Compound & Space group & System & Functional & Remark & Result \\
\hline
tetragonal ordered Mg$_{0.25}$Hg$_{0.25}$Zn$_{0.5}$Te & I$\bar{4}$ & - & GGA-PBEsol & - & calculated band gap 0.86 eV \\
cubic Ti$_6$Rh$_7$Al$_{16}$ & Fm$\bar{3}$m & Cd$_{Al}$ (9-fold site), 1 in 16 & rev-vdW-DF2 & - & DOS within ~0.4 eV of E$_F$ 0.616 states/eV per atom \\
RuCo2Ni & P-6m2 & (11-20) surface, 3.8 Å film & r²SCAN & - & avg. NN distance r$_{NN}$ 2.386 Å; slab thickness between the outermost nuclei 2.515 Å; smallest interatomic separation 2.304 Å \\
rhombohedral Au$_9$In$_3$Bi$_2$Sb & R3 & - & SevenNet-l3i5 (machine-learned potential) & - & formation energy -0.09 eV per atom \\
tetragonal BeZnSe$_2$ & P$\bar{4}$m2 & S$_{Se}$, 1 in 16 & GGA-PBEsol & - & substitution energy -0.40 eV \\
rhombohedral Hf$_2$ZrNbN$_4$ & R$\bar{3}$m & - & r²SCAN+D3(BJ) & - & DOS within ~0.2 eV of E$_F$ 0.331 states/eV per atom \\
rhombohedral LiN$_3$(11$\bar{2}$0) surface & R$\bar{3}$m & 9.7 Å film & TM & doubtful: it includes the strain energy of another functional's geometry & specific surface energy 0.28 J m-2 \\
trigonal ordered In$_{0.25}$Al$_{0.75}$As$_{0.75}$Sb$_{0.25}$(11$\bar{2}$0) surface & P3m1 & 4.2 Å film & GGA-PBEsol & - & specific surface energy 0.52 J m-2 \\
rhombohedral BaIr$_2$RhGa$_4$ & R$\bar{3}$m & Pt$_{Ir}$, 1 in 8 & rMS-RPBEl & - & DOS within ~0.4 eV of E$_F$ 0.411 states/eV per atom \\
tetragonal Yb$_2$SnGe$_2$ & P4/mbm & - & SG4 & - & DOS within ~0.4 eV of E$_F$ 0.395 states/eV per atom \\
ZrSnSe$_4$ & - & freestanding sheet & HSEsol & - & valence band maximum below the vacuum level 6.38 eV \\
cubic V$_3$Al$_2$C & P4$_1$32 & N$_{C}$, 1 in 4 & r²SCAN+D3(BJ)-ATM & - & DOS within ~0.4 eV of E$_F$ 0.492 states/eV per atom \\
rhombohedral Zr$_2$NiIr$_3$ & R$\bar{3}$m & - & PET-OMat-S (machine-learned potential) & - & cell volume per atom 16.2 Å³ per atom \\
HfZrGa2 & I-4m2 & - & MGGAC & - & DOS within ~0.2 eV of E$_F$ 0.452 states/eV per atom \\
RhPSe & P213 & (110) surface, 8.2 Å film & WC & - & valence band maximum below the vacuum level 4.67 eV \\
tetragonal WNi$_3$Zn$_2$(101) surface & P4/mmm & 5.1 Å film & GGA-PBEsol & - & calculated band gap 0.00 eV \\
cubic SrAg$_5$ & F$\bar{4}$3m & Na$_{Sr}$, 1 in 4 & r²SCAN & - & length of lattice vector a 7.900 Å; ⟨d⟩ from the doped site to its 16 NNs 3.248 Å; lattice volume change on a per-atom basis -1.707 % \\
TaNb14Sn & P4/mmm & neutral Nb vacancy (site 4 of 5), 32-atom cell & GGA-PBEsol & - & DOS within ~0.4 eV of E$_F$ 1.062 states/eV per atom \\
Sr2Cr3As2O2 & C2 & Te substituting for As, 1 in 8 & HSE & - & DOS within ~0.4 eV of E$_F$ 0.231 states/eV per atom; DOS spin polarization near E$_F$ 24.88 %; net spin magnetic moment per cell 13.24 μ_B; largest on-site spin moment 3.518 μ_B \\
orthorhombic Ca$_2$Pd$_2$Ag(100) surface & Immm & 8.9 Å film & GGA-PBEsol & - & DOS within ~0.2 eV of E$_F$ 0.319 states/eV per atom \\
Mn2Fe3Ni2 & C2/m & - & MEAM (force field) & not the ground state & cell volume per atom 11.8 Å³ per atom \\
MgTlO6I & P312 & - & r²SCAN & doubtful & harmonic average of the effective mass of holes over crystal directions 3.644 m_e \\
tetragonal TaAu$_2$Cu & P4/mmm & - & GGA-PBEsol & - & DOS within ~0.4 eV of E$_F$ 0.537 states/eV per atom \\
Pd3S4 & Fd-3m & - & AM05 & - & DOS within ~0.4 eV of E$_F$ 0.462 states/eV per atom \\